Calculated properties

dimerized Si(100) (2×1) with a monolayer of F, one on each dimer atom, N atom (in N2, which has no bond to the surface; bonded to N; one of 2 alike) of reacted N2O (split into N2 (with no bond to the surface) and O (on Si)), at a coverage of 0.85/nm² | PBEsol ΔSCF on r2SCAN+rVV10 geometries (remark: not checked against measurements; other products may be lower; less sure, as electrons probably drifted into a level that the hole pulls down) | core-level N 1s binding-energy shift (relative to N bonded to N in gaseous N2O): -0.26 eV
beta-silicon nitride, C_Si-H_i, charge -1, atom: N with 1 C at 1.54 Å and 2 Si at 1.75 to 1.76 Å, 1.5 Å from the defect | HSE06 ΔSCF on r2SCAN geometries (remark: such values missed their lab check) | core-level N 1s binding-energy shift (relative to the same site in the perfect crystal): -0.17 eV | core-level N 1s binding-energy shift (relative to the mean over N's sites in the perfect crystal): -0.07 eV